DFT results

[HSE06] Ba2Cu3Se2O2 [I4/mmm, no. 139]: DOS within ~0.2 eV of EF = 0.183 states/eV per atom
[PBEsol] HfZrTiS6, Cl_{S} (next to 2 Hf and 1 Zr) in a sheet, 3.33% Cl doping: net spin magnetic moment per cell = 0.998 μ_B, maximum local spin moment = 0.122 μ_B
[vdW-DF2] TiNi3Si8 [R-3m, no. 166]: E_form = 0.0 eV atom⁻¹
[MS1] TaPt3S4Se4 [P3m1, no. 156], Te_{S} (site 4 of 4), site fraction 1/12 (remark: doubtful: it includes the strain energy of another functional's geometry): substitution energy = 0.9 eV